Relaxed structures from a DFT study of N on Si's site at the C core of the 30° Shockley partial in SiC (F-43m)

They can include metastable forms and reference structures, such as a clean host or a free molecule. Learned potentials proposed many of the starting structures, and made any amorphous part.

The defect in the dipole's cell (C288NSi287, charge +1), relaxed in r2SCAN:
576
Lattice="16.4965 -15.1155 0.7512 15.6266 15.1155 -0.6638 0 0 12.3218" pbc="T T T"
C 9.609 7.224 -0.272
Si 20.339 5.345 -0.164
C 20.321 7.228 -0.167
Si 11.406 7.851 -0.187
Si 22.088 7.852 -0.223
C 11.428 9.746 -0.166
C 16.851 2.197 -0.055
Si 13.27 2.824 -0.092
Si 18.616 2.83 -0.079
C 13.222 4.708 -0.141
C 18.572 4.715 -0.122
Si 15.004 5.338 -0.12
C 14.99 7.225 -0.129
Si 16.771 7.853 -0.124
C 16.782 9.74 -0.099
Si 13.224 10.37 -0.104
Si 18.557 10.365 -0.114
C 18.589 12.249 -0.065
Si 11.656 0.302 0.03
C 13.275 12.262 -0.033
Si 15.073 12.9 -0.012
C 9.949 -0.359 0.094
C 8.115 -2.914 0.24
Si 9.934 -2.233 0.18
Si 20.632 -2.189 0.178
C 22.521 -5.336 0.318
Si 8.209 -4.789 0.323
C 24.323 -2.761 0.335
Si 24.317 -4.683 0.388
C 6.455 -5.398 0.466
Si 4.712 -2.212 0.601
Si 26.151 -2.174 0.655
C 4.717 -0.334 0.684
C 31.685 -0.32 0.85
Si 3.033 0.326 0.756
Si 29.928 0.318 0.9
C 3.237 2.211 0.917
C 26.305 -0.285 0.957
Si 5.063 2.806 0.979
Si 26.523 2.896 1.138
C 5.102 4.7 1.057
C 7.35 -0.53 1.24
C 26.543 4.77 1.168
Si 6.906 5.314 1.19
Si 8.71 7.87 1.242
C 8.782 2.137 1.323
C 24.751 2.349 1.258
C 10.524 4.698 1.33
Si 22.994 5.388 1.289
C 22.981 7.26 1.298
Si 10.565 2.808 1.387
Si 21.271 2.845 1.402
C 15.902 4.709 1.428
C 21.235 4.731 1.367
Si 12.314 5.333 1.383
Si 17.676 5.338 1.419
C 12.306 7.224 1.367
C 17.658 7.223 1.412
Si 19.43 7.847 1.385
Si 14.095 7.851 1.408
C 14.111 9.742 1.436
C 19.429 9.73 1.409
C 23.088 -0.31 1.492
C 14.176 2.193 1.472
C 19.514 2.205 1.466
Si 15.949 2.824 1.473
Si 15.896 10.369 1.453
C 15.942 12.26 1.514
Si 17.723 12.899 1.511
C 12.507 -0.325 1.607
C 17.842 -0.318 1.581
Si 8.988 0.266 1.56
Si 14.272 0.309 1.577
Si 19.599 0.319 1.55
Si 24.728 0.529 1.593
C 14.402 -12.901 1.694
Si 16.184 -12.27 1.674
C 16.231 -10.381 1.731
Si 18.017 -9.754 1.743
C 14.442 -5.346 1.745
Si 16.218 -4.719 1.734
C 10.798 -2.847 1.74
C 16.167 -2.834 1.682
Si 12.582 -2.208 1.683
Si 17.94 -2.203 1.681
Si 12.69 -9.735 1.778
C 12.688 -7.853 1.792
C 18.032 -7.864 1.763
Si 14.464 -7.231 1.761
Si 19.821 -7.24 1.799
C 19.811 -5.348 1.779
Si 10.874 -4.727 1.796
Si 21.599 -4.714 1.829
C 21.557 -2.824 1.763
Si 23.335 -2.159 1.786
C 23.418 -7.891 1.919
Si 9.124 -7.228 1.881
C 9.098 -5.332 1.876
Si 7.323 -2.296 1.879
C 25.223 -5.333 1.965
Si 5.567 -4.769 2.025
Si 27.029 -4.727 2.114
C 5.576 -2.894 2.075
Si 5.785 0.274 2.126
C 27.07 -2.834 2.191
Si 28.887 -2.216 2.267
C 2.185 -0.324 2.289
Si 0.437 0.318 2.335
C 29.032 -0.321 2.42
Si 27.297 0.325 2.506
C 5.993 2.145 2.513
C 27.378 2.227 2.647
Si 25.657 5.393 2.726
Si 7.818 2.746 2.786
Si 23.89 2.949 2.827
C 7.814 4.661 2.768
C 23.875 4.803 2.817
Si 9.608 5.321 2.843
C 9.61 7.227 2.809
C 22.163 2.226 2.942
C 13.219 4.706 2.94
Si 20.341 5.347 2.916
C 20.323 7.23 2.912
Si 11.406 7.855 2.894
Si 22.091 7.865 2.857
C 11.424 9.751 2.916
Si 22.223 0.332 3.042
C 11.481 2.184 2.967
C 16.853 2.197 3.024
Si 13.266 2.82 2.992
Si 18.617 2.83 3.001
C 18.573 4.715 2.958
Si 15.003 5.335 2.961
C 14.988 7.223 2.952
Si 16.769 7.85 2.957
C 16.778 9.74 2.983
Si 13.22 10.372 2.979
Si 18.555 10.365 2.968
C 18.597 12.258 3.024
C 15.183 -0.321 3.121
C 20.485 -0.31 3.118
Si 11.579 0.306 3.127
Si 16.941 0.311 3.106
C 13.265 12.264 3.052
Si 15.061 12.899 3.073
C 17.06 -12.903 3.204
Si 18.854 -12.272 3.216
C 13.49 -2.838 3.225
C 18.852 -2.833 3.246
Si 15.261 -2.205 3.205
C 9.778 -0.342 3.204
Si 13.529 -12.264 3.253
C 13.566 -10.374 3.302
C 18.906 -10.383 3.284
Si 20.703 -9.767 3.338
Si 15.346 -9.748 3.28
C 15.353 -7.86 3.298
Si 11.798 -7.23 3.34
Si 17.135 -7.234 3.299
C 11.774 -5.35 3.324
C 17.119 -5.346 3.283
Si 13.545 -4.721 3.282
Si 18.902 -4.72 3.301
Si 9.935 -2.214 3.3
Si 20.629 -2.195 3.263
C 20.723 -7.869 3.353
C 10.023 -7.848 3.397
Si 22.518 -7.241 3.431
C 22.524 -5.332 3.397
Si 8.209 -4.733 3.448
C 8.176 -2.818 3.45
C 24.333 -2.75 3.412
C 6.453 -5.373 3.542
Si 24.32 -4.678 3.467
Si 4.753 -2.24 3.655
Si 26.182 -2.186 3.734
C 4.941 -0.35 3.726
Si 3.14 0.308 3.817
C 31.655 -0.322 3.938
C 26.421 -0.317 4.049
Si 29.906 0.319 3.992
Si 24.774 0.528 3.959
C 3.26 2.2 3.991
Si 5.072 2.811 4.053
C 5.105 4.707 4.132
Si 26.536 2.905 4.221
C 26.547 4.778 4.246
C 24.781 2.344 4.344
Si 6.907 5.319 4.267
Si 8.711 7.874 4.322
C 8.751 2.129 4.418
C 10.519 4.693 4.412
C 21.233 4.73 4.448
Si 22.991 5.39 4.375
C 12.305 7.222 4.447
C 22.981 7.259 4.378
C 14.181 2.195 4.55
C 19.51 2.205 4.546
Si 10.553 2.8 4.473
Si 21.266 2.846 4.486
C 15.904 4.71 4.508
Si 12.312 5.331 4.464
Si 17.678 5.338 4.499
C 17.658 7.222 4.492
Si 19.431 7.847 4.465
Si 14.094 7.85 4.489
C 14.11 9.741 4.516
C 19.429 9.729 4.491
Si 15.895 10.369 4.534
C 23.197 -0.273 4.597
Si 14.281 0.311 4.639
Si 19.587 0.319 4.64
Si 15.953 2.825 4.553
C 15.939 12.26 4.594
Si 17.721 12.898 4.585
C 12.527 -0.326 4.658
C 17.833 -0.318 4.665
C 14.394 -12.9 4.775
Si 16.179 -12.268 4.755
C 16.228 -10.379 4.812
Si 18.015 -9.75 4.824
C 18.031 -7.86 4.844
Si 14.464 -7.229 4.841
C 14.44 -5.344 4.825
Si 16.217 -4.719 4.814
C 10.852 -2.855 4.817
C 16.163 -2.833 4.761
C 21.574 -2.81 4.843
Si 12.607 -2.21 4.761
Si 17.936 -2.203 4.761
Si 8.926 0.268 4.816
Si 12.692 -9.732 4.858
C 12.688 -7.85 4.872
Si 19.822 -7.236 4.88
C 9.122 -5.379 4.944
C 19.815 -5.343 4.859
Si 10.887 -4.736 4.871
Si 21.605 -4.705 4.909
Si 23.364 -2.141 4.873
C 23.418 -7.887 4.998
Si 9.132 -7.248 4.953
C 25.222 -5.33 5.047
Si 5.57 -4.769 5.111
Si 7.327 -2.287 5.101
Si 27.028 -4.726 5.201
C 5.576 -2.9 5.171
C 27.066 -2.834 5.286
C 2.202 -0.322 5.333
Si 28.883 -2.209 5.358
Si 0.448 0.318 5.391
Si 5.716 0.297 5.373
C 29.008 -0.314 5.524
Si 27.251 0.338 5.607
C 5.956 2.179 5.607
C 7.338 -0.484 5.677
C 27.377 2.233 5.732
C 7.809 4.672 5.85
Si 25.655 5.387 5.81
Si 7.797 2.763 5.872
Si 23.895 2.906 5.896
C 23.879 4.78 5.892
Si 9.607 5.324 5.923
C 9.611 7.23 5.89
Si 22.091 7.859 5.937
C 11.5 2.187 6.044
C 22.159 2.226 6.018
C 13.224 4.711 6.02
C 18.572 4.715 6.039
Si 15.005 5.338 6.041
Si 20.34 5.346 5.997
C 14.99 7.225 6.032
C 20.323 7.227 5.993
Si 11.408 7.855 5.975
Si 16.769 7.851 6.037
C 11.429 9.749 5.997
Si 18.551 10.362 6.047
Si 22.257 0.343 6.104
C 16.852 2.197 6.106
Si 13.274 2.827 6.069
Si 18.617 2.83 6.082
C 16.777 9.738 6.064
Si 13.225 10.372 6.06
C 18.577 12.248 6.106
C 13.278 12.263 6.133
C 15.171 -0.318 6.206
C 20.501 -0.304 6.182
Si 11.669 0.304 6.194
Si 16.935 0.312 6.19
Si 15.078 12.899 6.157
C 17.063 -12.903 6.278
Si 13.527 -12.264 6.337
Si 18.858 -12.273 6.29
C 13.5 -2.835 6.313
C 18.854 -2.831 6.324
Si 15.266 -2.203 6.29
Si 20.632 -2.189 6.339
C 9.975 -0.361 6.265
C 13.566 -10.373 6.383
C 18.907 -10.383 6.359
Si 20.703 -9.766 6.416
Si 15.345 -9.748 6.361
C 15.353 -7.859 6.379
C 20.723 -7.869 6.434
Si 11.798 -7.232 6.424
Si 17.135 -7.233 6.38
C 11.776 -5.35 6.409
C 17.119 -5.345 6.363
Si 13.548 -4.72 6.365
Si 18.902 -4.719 6.381
Si 9.996 -2.247 6.373
C 10.022 -7.851 6.484
Si 22.518 -7.242 6.511
C 22.522 -5.334 6.479
Si 8.253 -4.818 6.52
Si 24.317 -4.682 6.55
C 8.284 -2.994 6.507
C 24.324 -2.76 6.496
C 6.466 -5.389 6.621
Si 4.705 -2.227 6.728
Si 26.152 -2.173 6.817
C 4.736 -0.334 6.829
Si 3.047 0.323 6.913
C 31.687 -0.321 7.014
C 26.305 -0.284 7.119
Si 29.93 0.318 7.063
C 3.237 2.212 7.078
Si 5.055 2.825 7.136
C 5.099 4.713 7.221
Si 26.523 2.895 7.298
C 26.543 4.769 7.329
C 7.369 -0.495 7.41
C 24.751 2.349 7.419
Si 6.905 5.318 7.352
Si 22.993 5.386 7.45
Si 8.711 7.872 7.404
C 8.786 2.143 7.478
Si 10.566 2.811 7.544
C 10.526 4.701 7.49
C 21.235 4.73 7.529
Si 12.316 5.336 7.543
C 12.308 7.226 7.529
C 22.983 7.258 7.459
Si 19.435 7.851 7.544
C 14.179 2.196 7.633
C 19.514 2.206 7.627
Si 15.952 2.827 7.635
Si 21.271 2.845 7.564
C 15.904 4.712 7.59
Si 17.678 5.34 7.58
C 17.661 7.226 7.572
Si 14.097 7.853 7.57
C 14.115 9.744 7.599
C 19.439 9.735 7.568
Si 15.903 10.372 7.618
C 17.842 -0.318 7.743
C 23.088 -0.31 7.653
Si 9.004 0.27 7.718
Si 14.281 0.312 7.739
Si 19.599 0.32 7.712
C 15.958 12.262 7.688
Si 17.75 12.898 7.683
Si 16.185 -12.27 7.835
C 16.169 -2.833 7.844
Si 17.941 -2.203 7.842
C 12.524 -0.325 7.773
Si 24.728 0.529 7.754
C 14.402 -12.901 7.855
C 16.231 -10.38 7.892
Si 18.017 -9.754 7.904
Si 12.689 -9.736 7.939
C 18.031 -7.864 7.925
Si 14.464 -7.23 7.922
C 14.443 -5.345 7.907
C 19.811 -5.348 7.941
Si 16.219 -4.718 7.895
C 10.867 -2.859 7.915
C 21.556 -2.824 7.924
Si 12.621 -2.207 7.855
Si 23.335 -2.159 7.947
C 12.688 -7.854 7.954
Si 19.82 -7.24 7.962
Si 10.895 -4.74 7.964
Si 21.599 -4.713 7.99
Si 7.35 -2.29 7.977
C 23.418 -7.888 8.081
Si 9.136 -7.256 8.053
C 9.132 -5.384 8.054
C 25.223 -5.331 8.127
Si 5.581 -4.762 8.176
C 5.604 -2.887 8.217
Si 27.029 -4.726 8.276
Si 5.801 0.284 8.275
C 27.07 -2.833 8.353
Si 28.888 -2.215 8.43
C 2.196 -0.324 8.45
Si 0.444 0.316 8.495
C 29.032 -0.321 8.581
Si 27.297 0.324 8.668
C 5.988 2.153 8.664
C 27.378 2.227 8.808
Si 7.811 2.737 8.94
C 7.815 4.656 8.93
Si 25.66 5.385 8.893
Si 23.89 2.947 8.988
C 23.876 4.801 8.978
Si 9.607 5.317 9.003
C 9.61 7.224 8.971
Si 22.094 7.864 9.018
C 11.478 2.178 9.127
C 22.163 2.225 9.104
C 13.22 4.706 9.101
C 18.575 4.718 9.119
Si 15.005 5.338 9.122
Si 20.342 5.35 9.077
C 14.994 7.227 9.113
C 20.326 7.235 9.073
Si 11.406 7.854 9.055
Si 16.776 7.857 9.118
C 16.795 9.748 9.146
C 11.425 9.75 9.077
Si 13.221 10.372 9.14
Si 18.579 10.377 9.128
Si 22.223 0.331 9.203
C 16.855 2.199 9.186
Si 13.266 2.82 9.152
Si 18.619 2.832 9.162
C 13.268 12.264 9.213
C 18.667 12.267 9.206
Si 15.066 12.899 9.235
C 15.188 -0.32 9.286
C 20.485 -0.31 9.28
Si 11.589 0.302 9.287
Si 16.944 0.313 9.269
C 17.062 -12.904 9.365
Si 13.529 -12.264 9.415
Si 18.856 -12.273 9.377
C 18.906 -10.384 9.447
Si 15.346 -9.748 9.441
C 17.119 -5.346 9.445
Si 13.553 -4.722 9.449
C 13.506 -2.839 9.401
C 18.852 -2.833 9.408
Si 15.271 -2.204 9.373
Si 20.629 -2.195 9.425
C 9.79 -0.357 9.359
C 13.566 -10.374 9.464
Si 20.703 -9.768 9.504
C 15.353 -7.859 9.46
C 20.723 -7.87 9.518
Si 11.802 -7.236 9.507
Si 17.135 -7.234 9.461
C 11.783 -5.355 9.495
Si 18.902 -4.72 9.463
C 8.257 -2.894 9.479
Si 9.978 -2.22 9.452
C 10.03 -7.862 9.57
Si 22.518 -7.241 9.593
C 22.523 -5.332 9.559
Si 8.222 -4.765 9.608
Si 24.32 -4.678 9.629
C 24.333 -2.751 9.573
C 6.462 -5.37 9.701
Si 4.848 -2.216 9.817
Si 26.181 -2.185 9.894
C 4.956 -0.34 9.881
Si 3.144 0.306 9.976
C 31.658 -0.321 10.098
Si 24.774 0.527 10.12
C 26.421 -0.317 10.21
Si 29.907 0.319 10.153
C 3.265 2.196 10.154
Si 5.079 2.794 10.214
C 5.109 4.693 10.299
Si 26.537 2.903 10.384
C 26.549 4.774 10.413
Si 6.908 5.312 10.429
C 24.781 2.343 10.505
Si 22.991 5.389 10.536
C 22.981 7.259 10.54
Si 8.71 7.87 10.483
C 8.727 2.077 10.583
Si 10.543 2.776 10.634
Si 21.267 2.846 10.647
C 10.51 4.677 10.573
C 21.233 4.731 10.609
Si 12.308 5.323 10.624
C 12.303 7.217 10.608
Si 14.094 7.849 10.649
Si 19.447 7.863 10.626
C 14.18 2.196 10.711
C 19.511 2.206 10.708
Si 15.954 2.828 10.713
C 15.907 4.715 10.669
Si 17.682 5.345 10.66
C 17.669 7.236 10.653
C 14.113 9.741 10.676
C 19.464 9.767 10.654
Si 15.901 10.371 10.693
Si 17.737 12.901 10.741
C 12.526 -0.328 10.822
C 17.834 -0.318 10.828
C 23.197 -0.273 10.758
Si 14.283 0.31 10.802
Si 19.588 0.32 10.802
C 15.951 12.262 10.752
C 14.395 -12.901 10.936
Si 16.18 -12.269 10.916
C 16.167 -2.834 10.928
Si 12.607 -2.21 10.929
Si 17.939 -2.203 10.925
C 16.228 -10.379 10.973
Si 18.015 -9.75 10.985
Si 12.693 -9.733 11.021
C 12.69 -7.852 11.038
C 18.031 -7.861 11.005
Si 14.465 -7.23 11.005
Si 19.822 -7.237 11.042
C 14.443 -5.345 10.991
C 19.815 -5.343 11.021
Si 10.888 -4.739 11.036
Si 16.219 -4.719 10.978
C 10.843 -2.857 10.986
C 21.574 -2.81 11.004
Si 23.364 -2.141 11.035
Si 8.91 0.193 10.954
Si 9.133 -7.252 11.12
C 9.121 -5.378 11.113
Si 21.605 -4.706 11.07
C 23.418 -7.893 11.16
C 25.221 -5.333 11.207
Si 5.625 -4.744 11.276
Si 27.027 -4.728 11.361
C 5.775 -2.815 11.386
C 27.064 -2.835 11.446
N 7.219 -2.249 11.538
Si 28.881 -2.209 11.517
C 2.204 -0.321 11.492
Si 5.701 0.243 11.538
Si 0.448 0.318 11.55
C 29.007 -0.314 11.684
Si 27.25 0.337 11.768
C 5.977 2.127 11.773
C 7.273 -0.701 11.875
C 27.378 2.232 11.894
Si 7.801 2.746 12.039
C 7.808 4.658 12.009
Si 25.654 5.39 11.973
Si 23.895 2.906 12.057
C 23.879 4.781 12.053
Si 9.604 5.316 12.084
C 11.493 2.181 12.206
C 22.16 2.226 12.179
C 20.502 -0.304 12.343
Si 22.257 0.343 12.266
C 17.064 -12.903 12.439
C 15.169 -0.32 12.368
Si 16.933 0.311 12.351
Si 13.527 -12.265 12.499
Si 18.859 -12.273 12.451
C 13.567 -10.375 12.545
C 18.907 -10.385 12.52
Si 15.346 -9.748 12.523
C 15.355 -7.86 12.541
Si 17.136 -7.234 12.541
C 17.121 -5.346 12.525
Si 13.545 -4.72 12.528
Si 18.903 -4.719 12.543
C 13.49 -2.835 12.479
C 18.855 -2.831 12.486
Si 15.261 -2.204 12.453
Si 20.705 -9.772 12.578
C 20.724 -7.874 12.595
C 10.02 -7.847 12.65
Si 11.797 -7.23 12.587
C 11.771 -5.348 12.575
Si 22.518 -7.245 12.672
